First-principles data

4H-SiC in P63mc, Au on Si's site, 4H polytype, charge +1, spin 1, on the hexagonal site of Si, about Cs symmetry by DD-PBE0 on HSE06 geometries (remark: the ground state is unsure) → net spin on all the Au atoms 0.38 electrons, net spin on all the C atoms 1.43 electrons, net spin on all the Si atoms 0.19 electrons